compound	space group	method	remark	energy of mixing from CuI and AuI in the F-43m structure [meV/atom]
CuAuI2	#115	B3LYP	doubtful: it includes the strain energy of another functional's geometry	6.555
CuAu3I4	#215	B3LYP	doubtful: it includes the strain energy of another functional's geometry	4.402